DFT results

Crystal  Symmetry  Case  Functional  Ionization energy [eV]
InSiS3 (0001) surface  P-31m, No. 162  3 S termination above Si, from the bulk band edges  r2SCAN+rVV10  6.4
BeGeAsP (011) surface  I212121, No. 24  half a plane of As termination above Ge, from the bulk band edges  r2SCAN meta-GGA  5.0
half-Heusler HfIrSb (331) surface  -  Hf termination above Ir, from the bulk band edges  HSE06 hybrid DFT  3.9
barium zinc vanadium oxide (BaZn2V2O8)  P-3, No. 147  (0001) surface plane, O termination above Zn, from the bulk band edges  r2SCAN meta-GGA  8.9